Calculated properties

Within PET-OMat-S (machine-learned potential), zinc-blende InP (space group F4̄3m, no. 216) (-0.75% strain applied along the [110] axis) is found to have an E_strain of 0.392 meV/atom and an applied uniaxial stress (σ > 0 for tension) of -0.628 GPa.
MnFeCo3Ni3 (space group P4mm) (+3% uniaxial strain along [001]) was studied in MEAM (force field), where its E_strain equals 5.140 meV/atom and its applied uniaxial stress (σ > 0 for tension) equals 4.952 GPa.
fcc Cu (-1.5% biaxial strain parallel to (110)) was studied in PET-OMAD-S (machine-learned potential), where its E_strain equals 4.131 meV/atom and its average in-plane normal stress (+ tensile, − compressive) equals -3.894 GPa.
Within DFT-PBEsol, a sheet of TaIrTe4 (-0.5% biaxial strain in its plane) is found to have an E_strain of 0.633 meV/atom and a mean normal membrane stress (tension positive) of -0.498 N/m.
HfZrSiGeO₈ (space group I4̄m2, no. 119) (+1.2% biaxial strain parallel to (001)) was studied in DFT-PBE, where its E_strain equals 3.211 meV/atom and its average in-plane normal stress (+ tensile, − compressive) equals 3.818 GPa.
Within DFT-PBE, ZrTi₂GeO₈ (space group P2, no. 3) (-1.5% strain applied along the [010] axis) is found to have an E_strain of 1.327 meV/atom and an applied uniaxial stress (σ > 0 for tension) of -2.265 GPa.
A two-dimensional crystal of SnGeO₄ (uniaxially strained by -1.6% along a shortest lattice vector) was studied in DFT-PBEsol, where its E_strain equals 3.167 meV/atom and its uniaxial membrane stress (negative in compression) equals -2.302 N/m.
HfSiC₂ (space group P6₃mc, no. 186) (+0.5% biaxial strain parallel to (0001)) was studied in DFT-PBE, where its E_strain equals 0.677 meV/atom and its average in-plane normal stress (+ tensile, − compressive) equals 1.603 GPa.